Simulation summary

Formula  Case  Method  Remark  Ir 4f7/2 binding energy (referenced to the Fermi level, calibrated to one measured line) [eV]  Ir 4f7/2 binding energy shift relative to the substrate peak [eV]  Ir 4f7/2 CLS in the initial-state approximation, relative to the substrate peak [eV]  Core-hole screening contribution to the Ir 4f7/2 BE shift relative to the substrate signal [eV]
adsorbate-free Ir (111) facet  surface Ir atom (bonded to 9 Ir, and to I of the adsorbate; level with the adsorbate-free surface's top heavy atom; one of 3 alike) beside intact adsorbed HfI4, adsorbed at a surface density of 0.98 × 10¹⁴ per cm²  r²SCAN ΔSCF on r²SCAN+rVV10 geometries  its lab check passed, but had no case like this; partly dissociated, with a bond stretched by over 18%; at best metastable, as a reacted form is lower  60.40  -0.41  -0.41  0.00